Simulation summary

TlMgRhI6 (P312) | revPBE0 | second-order elastic constant C33 12.49 GPa | second-order elastic constant C44 4.16 GPa | Poisson's ratio (Voigt–Reuss–Hill average) 0.291 | polycrystalline longitudinal elastic wave velocity vl 2.040 km/s | speed of sound (shear waves, polycrystal) 1.108 km/s | Debye temperature from elastic constants 106.4 K
Sr₂Zn₃ (P3̄m1, #164) | PET-OMat-S (machine-learned potential) | G_Hill 8.08 GPa | Young's modulus (Voigt–Reuss–Hill average) 21.85 GPa | second-order elastic constant C11 47.43 GPa | second-order elastic constant C12 25.41 GPa | second-order elastic constant C13 13.91 GPa | second-order elastic constant C33 30.76 GPa
Hf₂TaReS₄Se₄ (C2/m, #12) | rVV10 | mean atomic volume 22.1 Å^3/atom
Mg2CuInS4 (I-42m) | vdW-DF | formation energy per atom -1.14 eV/atom
Ru₂AlNi (Pmm2, #25) | DFT (PBEsol) | lowest optical-branch frequency at the BZ center (negative for an imaginary mode) 149.1 cm-1 | λ 0.286 | average distance an electron travels between collisions at 300 K 6.823 nm
HgCd3ZnTe5 (R3m) | DFT (r2SCAN) | lowest optical-branch frequency at the BZ center (negative for an imaginary mode) 18.02 cm-1 | mean phonon thermal conductivity κph at a temperature of 300 K 1.736 W/mK | lattice thermal conductivity perpendicular to the c axis at 300 K 1.998 W/mK | average κL at 300 K (isotopically pure) 1.753 W/mK
ordered TiS₁.₂₅Te₀.₇₅ (P3m1, #156) | rVV10 | density of electronic states g(E) within roughly 0.4 eV on either side of the Fermi level 0.564 states/eV per atom | G_Hill 16.42 GPa | Young's modulus (Voigt–Reuss–Hill average) 42.79 GPa | second-order elastic constant C11 97.91 GPa | second-order elastic constant C12 29.71 GPa | second-order elastic constant C13 14.40 GPa
In₂Ga₂PSb₃ (P3m1, #156) | DFT (PBEsol) | lowest optical-branch frequency at the BZ center (negative for an imaginary mode) 26.66 cm-1
WGe₅C₆ (C222, #21), under 3 GPa | r²SCAN+SOC | mean atomic volume 12.2 Å^3/atom
TiPd₂ (I4/mmm, #139), uniaxial strain ε = -3% along [001] | PET-MAD-S 1.6 (machine-learned potential) | lowest optical-branch frequency at the BZ center (negative for an imaginary mode) 144.3 cm-1
Sr2Au2ZnSi5 (Amm2) | MACE-MPA-0 (machine-learned potential) | mean atomic volume 20.1 Å^3/atom
Cu₄AgIn (Cmmm, #65) | HISS+SOC | calculated Eg 0.00 eV
ScPo (P6₃/mmc, #194) | SCAN | calculated Eg 0.00 eV
K₃AuI₂ (I4/mmm, #139) | PET-MAD-S 1.6 (machine-learned potential) | formation energy per atom -1.29 eV/atom
CaZr₂Co₂ (I4/mmm, #139) | HISS (remark: without LO-TO splitting) | maximum zone-center phonon frequency (no LO-TO splitting) 260 cm-1
Cs2HfBrI5 (I4mm) | r²SCAN+SOC | calculated Eg 2.27 eV